Relaxed structures from a DFT study of these cases:
- an O vacancy with added NH near the interface of nitrided SiO2 on the polar faces of 4H-SiC
- an O vacancy near the interface of nitrided SiO2 on the polar faces of 4H-SiC

They can include metastable forms and reference structures, such as a clean host or a free molecule. Learned potentials proposed many of the starting structures, and made any amorphous part.

A periodic cell (C83H4N14O61Si122, charge -2), relaxed in r2SCAN:
284
Lattice="11.0972 0 0 -0.4268 11.089 0 -0.4669 -0.38 26.8402" pbc="T T T"
C 7.996 0.717 0.549
C 2.039 2.073 0.711
C 6.348 6.523 0.737
C 3.296 7.293 0.673
C 0.216 7.954 0.663
C 10.143 2.95 0.798
N 5.016 1.39 0.922
C 1.228 5.067 0.862
N 8.384 8.796 0.878
N 5.416 9.577 0.86
N 2.46 10.262 0.936
N 10.554 10.982 0.894
N 7.106 3.619 0.969
N 4.205 4.295 0.967
N 9.259 5.831 0.996
Si 9.741 1.147 1.314
Si 5.036 7.861 1.271
Si 2.004 8.559 1.316
Si 10.056 9.297 1.29
Si 7.114 10.019 1.256
Si 1.588 0.337 1.362
Si 6.691 1.915 1.358
Si 3.769 2.601 1.366
Si 0.776 3.344 1.43
Si 8.788 4.145 1.434
Si 5.853 4.788 1.435
Si 2.955 5.525 1.426
Si 8.057 7.083 1.395
Si 4.149 10.77 1.362
Si -0.149 6.258 1.457
C 1.588 0.392 3.246
C 9.695 1.147 3.213
C 6.72 1.87 3.243
C 5.003 7.782 3.186
C 2.002 8.506 3.215
C 10.137 9.249 3.202
C 7.14 10.041 3.179
C 4.153 10.746 3.244
C 3.722 2.604 3.257
C 0.757 3.346 3.292
C 8.843 4.099 3.297
C 5.867 4.84 3.299
C 2.893 5.574 3.29
C -0.109 6.298 3.307
C 7.99 7.066 3.268
Si 8.849 10.5 3.849
Si 6.288 0.153 3.88
Si 3.297 0.883 3.895
Si 0.311 1.618 3.893
Si 8.418 2.366 3.897
Si 5.434 3.102 3.906
Si 2.463 3.841 3.921
Si 10.558 4.573 3.929
Si 7.568 5.338 3.926
Si 4.592 6.074 3.908
Si 1.601 6.797 3.907
Si 9.701 7.548 3.905
Si 6.71 8.308 3.856
Si 3.721 9.017 3.859
Si 0.734 9.751 3.872
C 8.849 10.497 5.749
C 6.289 0.153 5.772
C 3.3 0.888 5.782
C 0.31 1.623 5.778
C 8.422 2.366 5.785
C 5.437 3.107 5.788
C 2.455 3.846 5.799
C 10.56 4.581 5.803
C 7.571 5.334 5.803
C 4.588 6.074 5.792
C 1.598 6.803 5.791
C 9.702 7.547 5.787
C 6.707 8.294 5.757
C 3.723 9.018 5.759
C 0.739 9.754 5.764
Si 1.592 0.39 6.41
Si 9.701 1.129 6.411
Si 6.715 1.876 6.423
Si 3.731 2.612 6.427
Si 0.745 3.348 6.429
Si 8.848 4.094 6.426
Si 5.863 4.836 6.43
Si 2.881 5.574 6.429
Si -0.113 6.314 6.425
Si 7.991 7.062 6.421
Si 5.006 7.798 6.414
Si 2.019 8.528 6.417
Si 10.129 9.273 6.411
Si 7.14 10.012 6.403
Si 4.155 10.746 6.411
C 1.595 0.392 8.284
C 9.701 1.13 8.285
C 6.713 1.885 8.301
C 3.731 2.618 8.3
C 0.745 3.35 8.301
C 8.848 4.1 8.294
C 5.862 4.835 8.308
C 2.88 5.572 8.303
C -0.115 6.316 8.297
C 7.994 7.06 8.303
C 5.005 7.794 8.293
C 2.018 8.529 8.296
C 10.13 9.277 8.29
C 7.138 10.009 8.283
C 4.156 10.75 8.294
Si -0.106 -0.09 8.945
Si 7.989 0.646 8.934
Si 2.029 2.108 8.941
Si 10.122 2.86 8.926
Si 1.168 5.087 8.944
Si 9.281 5.821 8.947
Si 6.283 6.564 8.946
Si 3.299 7.298 8.949
Si 0.306 8.041 8.947
Si 8.425 8.79 8.938
Si 5.43 9.513 8.941
Si 2.446 10.255 8.944
Si 5.004 1.391 8.952
Si 7.15 3.611 8.955
Si 4.156 4.339 8.959
C -0.101 -0.085 10.827
C 7.98 0.649 10.802
C 4.997 1.402 10.841
C 2.034 2.1 10.811
C 10.118 2.859 10.785
C 7.164 3.622 10.845
C 4.163 4.344 10.847
C 1.166 5.085 10.813
C 9.286 5.827 10.834
C 6.286 6.564 10.831
C 3.292 7.292 10.832
C 0.297 8.045 10.834
C 8.424 8.799 10.821
C 5.422 9.504 10.828
C 2.446 10.253 10.819
Si 0.737 3.323 11.395
Si 8.002 7.07 11.441
Si 7.125 10.021 11.448
Si 1.598 0.396 11.525
Si 9.705 1.143 11.453
Si 6.716 1.895 11.457
Si 3.7 2.634 11.511
Si 8.895 4.099 11.495
Si 5.876 4.839 11.487
Si 2.867 5.563 11.483
Si -0.105 6.312 11.496
Si 4.993 7.773 11.487
Si 2.006 8.533 11.459
Si 10.132 9.301 11.48
Si 4.147 10.754 11.451
C 0.732 3.288 13.173
C 9.669 1.14 13.281
C 6.706 1.916 13.322
C 8.005 7.082 13.294
C 2.002 8.53 13.316
C 7.103 10.018 13.323
C 4.151 10.757 13.325
C 1.62 0.37 13.419
C 3.683 2.664 13.42
C 8.935 4.116 13.415
C 5.905 4.852 13.387
C 2.865 5.559 13.356
C -0.098 6.335 13.395
C 4.98 7.751 13.401
C 10.117 9.33 13.38
Si 6.265 0.186 13.931
Si 8.447 2.391 13.949
Si 7.647 5.363 13.941
Si 3.699 9.032 13.906
Si 8.792 10.562 13.943
Si 3.309 0.911 13.991
Si 5.428 3.145 13.999
Si -0.312 4.534 14.035
Si 4.554 5.993 14.039
Si 1.63 6.803 14.017
Si 9.691 7.607 13.954
Si 6.704 8.287 13.96
Si 0.286 1.632 14.138
Si 2.233 3.899 14.055
Si 0.742 9.751 14.059
H 6.708 8.29 15.439
O 3.518 9.035 15.523
O 3.621 0.96 15.619
C 0.969 4.371 15.589
O 7.797 5.552 15.559
O 8.51 10.689 15.579
N 6.292 0.413 15.676
N 8.373 2.274 15.67
O 4.543 5.673 15.681
N 1.763 6.87 15.736
N 9.502 7.769 15.661
N 5.351 3.102 15.761
N 0.767 9.424 15.804
H 0.703 3.404 16.025
Si 7.914 0.724 16.21
H 9.134 2.72 16.17
Si 5.038 1.455 16.271
Si 2.18 8.444 16.259
Si 8.883 6.372 16.462
Si 4.972 4.486 16.725
Si -0.494 8.616 16.695
O 10.11 5.397 16.814
Si 0.706 5.843 16.858
O 0.193 7.428 17.544
O 6.061 5.161 17.738
O 8.047 6.938 17.716
O 7.899 0.713 17.802
O 3.884 3.901 17.835
O 2.712 8.45 17.778
O 4.866 1.479 17.893
O 9.946 9.491 17.904
O 1.172 5.453 18.488
Si 6.787 6.364 18.523
Si 3.936 2.54 18.716
O 5.787 7.613 18.797
O 0.138 0.625 18.937
O 2.447 1.942 18.933
Si 7.6 0.233 19.289
Si 2.405 8.818 19.294
Si 9.997 10.331 19.257
O 1.942 10.373 19.302
O 5.917 10.296 19.378
Si 1.641 0.707 19.548
Si 0.666 6.275 19.806
Si 5.405 8.808 19.811
O 8.496 10.547 19.758
O 7.419 5.785 19.895
O 1.361 7.766 19.944
O 10.12 6.133 20.001
O 3.82 8.795 20.09
O 7.475 1.594 20.16
O 4.568 2.705 20.2
O -0.396 9.752 20.645
Si 8.802 5.469 20.668
O 8.904 3.836 20.807
O 1.436 0.824 21.176
O 6.124 8.447 21.212
Si 7.922 2.646 21.308
O 1.161 5.653 21.28
Si 5.112 2.54 21.701
O 6.532 3.314 21.835
Si 0.214 10.656 21.854
O 5.435 1.008 22.158
O 8.585 6.074 22.158
O 7.607 10.405 22.188
O 8.649 1.828 22.516
Si 6.611 9.189 22.538
O 4.002 3.059 22.743
O 10.539 0.057 22.808
O 1.266 9.898 22.832
Si 1.293 5.778 22.873
Si 8.977 0.322 23.017
O 1.855 4.372 23.436
Si 7.758 6.558 23.434
O 2.341 6.91 23.39
O 7.383 8.118 23.423
O 5.37 9.802 23.372
Si 5.298 0.229 23.569
O 6.412 5.674 23.64
O -0.073 6.106 23.685
O 3.739 0.201 23.917
Si 3.18 3.656 23.983
Si 2.046 10.339 24.181
O 8.619 0.017 24.588
O 4.585 7.295 24.638
O 4.199 4.668 24.734
Si 2.984 7.489 24.747
O 6.144 0.918 24.792
Si 5.303 5.846 24.793
O 8.66 6.475 24.758
O 2.566 9.022 24.937
O 2.622 2.555 25.036
Si 10.162 6.039 25.051
O 1.525 0.123 25.151
O -0.057 2.132 25.207
O 8.281 2.386 25.352
Si 7.606 0.887 25.521
O 10.036 4.462 25.454
Si 1.43 1.654 25.677
Si 9.751 2.914 25.821
O 2.546 6.671 26.095
O -0.284 7.149 26.087
O 6.121 5.863 26.184
H 0.81 4.69 26.613

A periodic cell (C83H4N14O61Si122, charge -2), relaxed in r2SCAN:
284
Lattice="11.0972 0 0 -0.4268 11.089 0 -0.4669 -0.38 26.8402" pbc="T T T"
C 7.988 0.704 0.536
C 2.023 2.064 0.713
C 3.289 7.293 0.7
C 0.209 7.952 0.691
C 10.13 2.948 0.796
C 6.34 6.525 0.759
N 5.003 1.387 0.915
C 1.214 5.062 0.861
N 8.374 8.793 0.885
N 5.401 9.569 0.856
N 2.448 10.251 0.934
N 10.541 10.976 0.899
N 7.089 3.613 0.962
N 4.19 4.291 0.972
N 9.251 5.827 1
Si 9.722 1.148 1.309
Si 5.024 7.862 1.283
Si 1.993 8.553 1.338
Si 10.048 9.291 1.304
Si 7.097 10.017 1.252
Si 1.575 0.325 1.367
Si 6.686 1.903 1.355
Si 3.755 2.591 1.367
Si 0.76 3.339 1.426
Si 8.775 4.133 1.438
Si 5.843 4.782 1.437
Si 2.938 5.521 1.431
Si 8.052 7.082 1.409
Si 4.14 10.764 1.366
Si -0.158 6.251 1.472
C 9.681 1.135 3.212
C 6.707 1.863 3.243
C 4.99 7.776 3.197
C 1.989 8.502 3.233
C 10.125 9.239 3.211
C 7.128 10.034 3.18
C 4.141 10.737 3.248
C 1.577 0.385 3.25
C 3.708 2.594 3.257
C 0.743 3.335 3.293
C 8.83 4.09 3.301
C 5.854 4.832 3.301
C 2.877 5.567 3.295
C -0.122 6.289 3.321
C 7.977 7.058 3.277
Si 8.84 10.486 3.847
Si 6.273 0.143 3.864
Si 3.285 0.872 3.886
Si 0.298 1.601 3.888
Si 8.405 2.355 3.878
Si 5.42 3.092 3.896
Si 2.453 3.83 3.915
Si 10.543 4.564 3.922
Si 7.557 5.329 3.917
Si 4.579 6.062 3.905
Si 1.587 6.79 3.903
Si 9.687 7.538 3.905
Si 6.702 8.297 3.855
Si 3.706 9.011 3.857
Si 0.719 9.746 3.873
C 6.273 0.13 5.769
C 3.288 0.87 5.785
C 0.3 1.606 5.783
C 8.411 2.344 5.778
C 5.423 3.088 5.787
C 2.443 3.83 5.801
C 10.55 4.562 5.805
C 7.557 5.314 5.801
C 4.571 6.059 5.794
C 1.585 6.787 5.798
C 9.691 7.527 5.794
C 6.692 8.274 5.76
C 3.709 8.999 5.765
C 0.727 9.737 5.775
C 8.836 10.479 5.754
Si 1.582 0.373 6.406
Si 9.69 1.111 6.399
Si 6.702 1.853 6.399
Si 3.717 2.595 6.419
Si 0.735 3.331 6.419
Si 8.836 4.074 6.409
Si 5.846 4.82 6.411
Si 2.866 5.558 6.425
Si -0.124 6.295 6.418
Si 7.977 7.044 6.408
Si 4.992 7.78 6.409
Si 2.007 8.511 6.415
Si 10.115 9.253 6.405
Si 7.126 9.991 6.391
Si 4.139 10.724 6.402
C 1.587 0.376 8.294
C 9.692 1.111 8.286
C 6.696 1.86 8.282
C 3.715 2.599 8.307
C 0.737 3.336 8.303
C 8.834 4.08 8.287
C 5.841 4.821 8.295
C 2.861 5.557 8.314
C -0.125 6.297 8.301
C 7.977 7.044 8.297
C 4.988 7.776 8.301
C 2.005 8.514 8.314
C 10.118 9.254 8.295
C 7.122 9.989 8.282
C 4.134 10.723 8.301
Si -0.111 -0.115 8.93
Si 7.974 0.625 8.905
Si 4.991 1.36 8.927
Si 2.011 2.094 8.943
Si 10.119 2.846 8.908
Si 7.122 3.589 8.911
Si 4.14 4.327 8.947
Si 1.151 5.068 8.948
Si 9.266 5.81 8.927
Si 6.269 6.547 8.931
Si 8.41 8.771 8.926
Si 5.416 9.495 8.935
Si 3.282 7.281 8.951
Si 0.293 8.019 8.95
Si 2.425 10.236 8.96
C -0.102 -0.109 10.82
C 7.966 0.627 10.781
C 4.989 1.359 10.815
C 2.017 2.093 10.836
C 10.123 2.848 10.776
C 7.12 3.597 10.788
C 4.144 4.332 10.849
C 1.149 5.07 10.84
C 9.263 5.812 10.812
C 6.271 6.551 10.825
C 0.282 8.013 10.845
C 8.412 8.782 10.819
C 5.408 9.486 10.835
C 3.275 7.278 10.851
C 2.419 10.233 10.877
Si 9.687 1.117 11.371
Si 6.697 1.873 11.407
Si 0.727 3.332 11.429
Si 8.843 4.076 11.397
Si 7.989 7.051 11.427
Si 7.114 10.001 11.434
Si 1.58 0.393 11.543
Si 3.72 2.595 11.459
Si 5.863 4.825 11.456
Si 2.847 5.554 11.49
Si -0.141 6.274 11.522
Si 4.981 7.755 11.478
Si 1.975 8.492 11.489
Si 10.124 9.271 11.465
Si 4.137 10.726 11.467
C 9.651 1.102 13.188
C 8.818 4.057 13.241
C 6.675 1.878 13.281
C 3.746 2.6 13.339
C 0.753 3.297 13.259
C 7.988 7.064 13.295
C 7.1 9.998 13.325
C 5.892 4.843 13.37
C 2.85 5.532 13.398
C -0.17 6.244 13.443
C 4.97 7.731 13.4
C 1.961 8.465 13.379
C 10.115 9.3 13.374
C 4.144 10.709 13.369
C 1.573 0.401 13.541
Si 8.402 2.353 13.798
Si 6.281 0.168 13.942
Si 2.411 3.78 13.935
Si 7.645 5.33 13.889
Si 9.678 7.577 13.937
Si 3.679 8.976 13.923
Si 8.799 10.529 13.896
Si 3.339 0.894 14.014
Si 0.132 1.694 14.018
Si 5.449 3.135 13.957
Si 4.56 5.987 14.03
Si 6.694 8.264 13.958
Si 10.494 4.319 14.062
Si 1.534 6.7 14.071
Si 0.716 9.728 14.074
C 10.215 2.645 15.414
H 2.349 3.722 15.425
H 6.706 8.263 15.441
N 8.77 2.271 15.502
O 7.968 5.436 15.514
O 8.614 10.689 15.55
O 3.73 0.983 15.634
O 3.495 8.919 15.554
N 6.44 0.511 15.676
N 5.426 3.143 15.729
O 4.572 5.717 15.682
N 9.533 7.75 15.668
N 0.748 9.412 15.831
N 1.622 6.768 15.869
Si 8.1 0.817 16.159
Si 5.151 1.507 16.275
Si 2.138 8.409 16.283
H 10.641 2.82 16.399
Si 9.001 6.299 16.415
Si 5.024 4.521 16.701
Si -0.616 8.766 16.695
O 10.35 5.437 16.817
Si 0.616 6.26 17.202
O 6.124 5.187 17.711
O 8.22 6.785 17.724
O 0.049 7.698 17.747
O 8.042 0.867 17.756
O 3.937 3.944 17.812
O 2.618 8.384 17.815
O 9.764 9.684 17.833
O 4.987 1.555 17.9
Si 6.882 6.367 18.5
O 1.189 5.67 18.631
Si 4.03 2.599 18.72
O 5.962 7.694 18.67
O 0.289 0.659 18.813
O 2.551 1.973 18.912
Si 7.668 0.398 19.24
Si 10.025 10.472 19.21
Si 2.489 8.853 19.336
O 2.08 10.416 19.323
O 6.062 10.363 19.28
Si 1.744 0.74 19.528
Si 5.558 8.867 19.711
O 9.026 -0.239 19.811
O 7.445 5.841 19.919
Si 0.698 6.396 20.031
O 3.97 8.816 19.978
O 7.43 1.746 20.103
O 10.152 6.243 20.121
O 1.463 7.85 20.108
O 4.615 2.815 20.207
O -0.35 9.818 20.549
Si 8.81 5.54 20.736
O 8.93 3.908 20.835
O 1.456 0.871 21.135
O 6.254 8.478 21.111
Si 7.924 2.721 21.311
O 1.191 5.666 21.396
Si 5.128 2.625 21.725
Si 0.233 10.695 21.808
O 6.55 3.396 21.87
O 5.449 1.084 22.136
O 8.569 6.134 22.21
O 7.614 10.436 22.16
O 8.652 1.852 22.473
Si 6.619 9.218 22.485
O 10.543 0.085 22.738
O 3.992 3.128 22.745
O 1.277 9.929 22.783
Si 8.986 0.35 22.992
Si 1.289 5.793 23.001
O 5.314 9.818 23.219
O 2.335 6.939 23.442
O 7.335 8.162 23.429
Si 5.295 0.248 23.518
O 1.839 4.383 23.537
Si 7.729 6.608 23.486
O 6.396 5.705 23.659
O -0.105 6.129 23.73
O 3.733 0.243 23.85
Si 3.187 3.666 24.035
Si 2.049 10.378 24.148
O 8.647 0.027 24.557
O 4.588 7.322 24.658
O 6.165 0.867 24.751
O 4.203 4.686 24.77
Si 5.297 5.87 24.828
O 8.636 6.541 24.798
Si 2.994 7.536 24.788
O 2.592 9.078 24.909
O 1.512 0.147 25.105
O 2.644 2.538 25.054
Si 10.124 6.054 25.102
O -0.055 2.162 25.192
O 8.277 2.373 25.335
O 9.98 4.469 25.443
Si 7.619 0.867 25.517
Si 1.419 1.662 25.687
Si 9.739 2.913 25.828
O 2.531 6.718 26.112
O -0.29 7.153 26.111
O 6.127 5.886 26.2
H 0.793 4.688 26.612

A periodic cell (C83H4N14O61Si122, charge +2), relaxed in r2SCAN:
284
Lattice="11.0972 0 0 -0.4268 11.089 0 -0.4669 -0.38 26.8402" pbc="T T T"
C 7.984 0.706 0.544
C 2.023 2.064 0.715
C 3.283 7.294 0.69
C 0.208 7.953 0.682
C 10.127 2.944 0.796
C 6.34 6.522 0.754
N 5.001 1.386 0.924
C 1.212 5.063 0.867
N 8.371 8.792 0.889
N 5.401 9.574 0.867
N 2.445 10.257 0.943
N 10.54 10.977 0.9
N 7.092 3.615 0.973
N 4.189 4.292 0.976
N 9.248 5.83 1.008
Si 7.1 10.014 1.247
Si 9.726 1.142 1.304
Si 6.678 1.91 1.343
Si 5.024 7.859 1.271
Si 1.99 8.557 1.324
Si 10.043 9.294 1.287
Si 1.572 0.332 1.357
Si 3.752 2.596 1.357
Si 0.76 3.337 1.422
Si 8.775 4.142 1.424
Si 5.838 4.784 1.431
Si 2.94 5.522 1.423
Si 8.047 7.082 1.399
Si 4.134 10.766 1.354
Si -0.161 6.255 1.462
C 9.679 1.143 3.216
C 6.703 1.866 3.244
C 4.987 7.78 3.196
C 1.986 8.506 3.23
C 10.121 9.247 3.212
C 7.124 10.037 3.184
C 4.135 10.743 3.248
C 1.572 0.388 3.253
C 3.705 2.601 3.261
C 0.74 3.342 3.297
C 8.828 4.095 3.3
C 5.85 4.836 3.305
C 2.875 5.571 3.298
C -0.123 6.294 3.32
C 7.976 7.064 3.28
Si 6.693 8.305 3.846
Si 8.832 10.497 3.837
Si 6.269 0.149 3.866
Si 3.28 0.88 3.885
Si 0.294 1.614 3.882
Si 8.401 2.362 3.882
Si 5.416 3.098 3.892
Si 2.447 3.838 3.91
Si 10.542 4.569 3.918
Si 7.553 5.335 3.914
Si 4.575 6.072 3.898
Si 1.586 6.796 3.902
Si 9.687 7.545 3.898
Si 3.704 9.016 3.851
Si 0.717 9.75 3.867
C 6.266 0.148 5.775
C 3.281 0.887 5.791
C 0.293 1.621 5.787
C 8.403 2.361 5.786
C 5.415 3.103 5.793
C 2.437 3.846 5.807
C 10.543 4.578 5.811
C 7.552 5.33 5.806
C 4.566 6.073 5.797
C 1.581 6.804 5.803
C 9.685 7.544 5.796
C 6.687 8.291 5.761
C 3.704 9.017 5.768
C 0.721 9.755 5.778
C 8.829 10.495 5.756
Si 1.577 0.391 6.398
Si 9.683 1.127 6.389
Si 6.693 1.87 6.394
Si 3.71 2.61 6.414
Si 0.729 3.346 6.409
Si 8.829 4.09 6.401
Si 5.841 4.835 6.404
Si 2.861 5.574 6.415
Si -0.129 6.311 6.406
Si 7.97 7.06 6.396
Si 4.985 7.796 6.397
Si 2.002 8.531 6.406
Si 10.11 9.27 6.391
Si 7.118 10.008 6.382
Si 4.132 10.742 6.396
C 1.58 0.398 8.303
C 9.684 1.128 8.292
C 6.689 1.877 8.292
C 3.707 2.615 8.321
C 0.729 3.351 8.311
C 8.827 4.095 8.297
C 5.835 4.836 8.303
C 2.855 5.574 8.318
C -0.131 6.314 8.307
C 7.969 7.06 8.299
C 4.98 7.792 8.299
C 1.999 8.536 8.317
C 10.11 9.273 8.293
C 7.113 10.006 8.285
C 4.127 10.744 8.308
Si -0.119 -0.098 8.911
Si 7.965 0.641 8.895
Si 4.986 1.38 8.926
Si 2.003 2.114 8.937
Si 10.112 2.859 8.892
Si 7.114 3.605 8.903
Si 4.134 4.343 8.939
Si 1.149 5.082 8.926
Si 9.253 5.827 8.903
Si 6.258 6.564 8.919
Si 3.277 7.3 8.938
Si 0.288 8.042 8.92
Si 8.4 8.788 8.91
Si 5.404 9.51 8.922
Si 2.421 10.259 8.947
C -0.11 -0.095 10.817
C 7.958 0.643 10.79
C 4.985 1.383 10.835
C 10.113 2.859 10.792
C 7.115 3.612 10.809
C 1.144 5.084 10.848
C 9.255 5.831 10.815
C 6.258 6.566 10.825
C 3.265 7.298 10.85
C 0.278 8.049 10.838
C 8.4 8.797 10.816
C 5.391 9.502 10.832
C 2.004 2.117 10.871
C 4.137 4.348 10.853
C 2.411 10.261 10.883
Si 9.68 1.116 11.348
Si 6.694 1.887 11.414
Si 0.716 3.351 11.409
Si 8.828 4.093 11.356
Si -0.137 6.33 11.421
Si 7.964 7.074 11.411
Si 10.104 9.292 11.444
Si 7.093 10.01 11.415
Si 1.566 0.403 11.523
Si 3.721 2.622 11.469
Si 5.849 4.848 11.454
Si 2.856 5.577 11.479
Si 4.97 7.774 11.475
Si 1.98 8.522 11.476
Si 4.132 10.748 11.461
C 9.665 1.1 13.194
C 6.707 1.907 13.319
C 8.841 4.087 13.295
C 7.971 7.082 13.285
C 7.072 10.011 13.308
C 3.737 2.627 13.358
C 0.706 3.363 13.374
C 5.888 4.86 13.375
C 2.851 5.56 13.389
C -0.149 6.353 13.4
C 4.953 7.754 13.407
C 1.959 8.509 13.366
C 10.098 9.323 13.362
C 4.13 10.747 13.366
C 1.555 0.429 13.572
Si 10.534 4.621 13.659
Si 8.444 2.34 13.805
Si 6.264 0.181 13.938
Si 7.607 5.372 13.9
Si 9.628 7.631 13.942
Si 3.674 9.014 13.932
Si 8.756 10.502 13.88
Si 3.338 0.922 14.039
Si 0.164 1.666 13.974
Si 5.454 3.158 13.992
Si 2.446 3.834 13.983
Si 6.668 8.282 13.96
Si 4.561 6.01 14.053
Si 1.587 6.766 14.067
Si 0.698 9.732 14.09
H 6.699 8.284 15.442
H 2.367 3.779 15.468
O 7.976 5.405 15.502
O 8.535 10.613 15.54
N 8.95 2.03 15.56
O 3.473 8.985 15.554
N 6.386 0.489 15.685
O 3.702 1.016 15.651
C 10.244 1.868 15.7
N 5.455 3.143 15.749
O 4.565 5.699 15.687
N 9.491 7.744 15.653
N 1.658 6.799 15.834
N 0.707 9.406 15.828
Si 7.979 0.621 16.27
Si 5.116 1.524 16.318
Si 2.131 8.446 16.295
Si 9.043 6.25 16.389
O 10.457 5.355 16.501
H 10.607 1.579 16.692
Si 5.033 4.527 16.742
Si 10.456 8.727 16.71
Si 0.653 6.205 17.144
O 6.156 5.193 17.699
O -0.011 7.591 17.691
O 7.996 0.798 17.822
O 3.946 3.928 17.825
O 8.355 6.615 17.765
O 2.559 8.417 17.816
O 9.748 9.637 17.844
O 4.991 1.552 17.925
Si 6.962 6.32 18.534
O 1.16 5.603 18.576
O 6.12 7.699 18.653
O 0.373 0.554 18.768
Si 4.039 2.598 18.777
O 2.574 1.943 18.952
Si 10.067 10.416 19.235
Si 7.68 0.356 19.362
Si 2.52 8.81 19.374
O 6.085 10.322 19.36
O 2.176 10.389 19.439
Si 1.787 0.694 19.578
Si 5.615 8.796 19.743
O 9.087 -0.24 19.835
O 7.468 5.772 19.949
O 4.022 8.671 19.928
Si 0.708 6.327 20.024
O 10.169 6.186 20.113
O 1.47 7.782 20.066
O 7.462 1.734 20.154
O 4.658 2.836 20.231
O -0.311 9.753 20.553
Si 8.837 5.506 20.784
O 8.966 3.882 20.905
O 1.407 0.848 21.154
O 6.274 8.403 21.151
Si 7.953 2.702 21.383
O 1.22 5.615 21.386
Si 5.149 2.619 21.763
Si 0.234 10.642 21.834
O 6.577 3.373 21.927
O 5.445 1.066 22.138
O 8.589 6.163 22.224
O 7.582 10.425 22.158
O 8.686 1.814 22.519
Si 6.609 9.19 22.514
O 10.529 -0.016 22.758
O 4 3.117 22.761
O 1.298 9.895 22.793
Si 8.983 0.297 23.013
Si 1.309 5.767 22.997
O 5.289 9.791 23.215
O 2.354 6.919 23.434
Si 5.284 0.225 23.518
Si 7.74 6.615 23.506
O 7.344 8.169 23.48
O 1.847 4.364 23.557
O 6.411 5.704 23.664
O -0.088 6.115 23.722
O 3.727 0.23 23.868
Si 3.2 3.655 24.051
Si 2.053 10.354 24.164
O 8.639 -0.013 24.579
O 4.596 7.312 24.69
O 6.156 0.843 24.756
O 4.217 4.672 24.791
Si 5.308 5.859 24.828
O 8.649 6.532 24.816
Si 2.999 7.518 24.784
O 2.587 9.055 24.936
O 1.51 0.126 25.12
O 2.66 2.526 25.076
Si 10.14 6.046 25.089
O -0.052 2.151 25.203
O 8.274 2.355 25.34
Si 7.609 0.853 25.505
O 9.989 4.465 25.459
Si 1.426 1.649 25.675
Si 9.737 2.907 25.812
O 2.53 6.696 26.115
O -0.277 7.141 26.116
O 6.143 5.869 26.208
H 0.79 4.687 26.617
